wurtzite gallium mononitride, In on the Ga site adjacent to the Ga vacancy (InGa–VGa), charge -1, spin 1, about Cs symmetry, nucleus: Ga with 4 N at 1.92 to 1.96 Å, 1.92 Å from the atom with the most spin, mean of 2 alike
functional: PBEsol on HSE06 geometries
remark: the isotropic part lacks core polarization
isotropic ⁶⁹Ga hyperfine coupling a: -41.4 MHz
axial ⁶⁹Ga hyperfine coupling b (A∥ = a + 2b): 0.59 MHz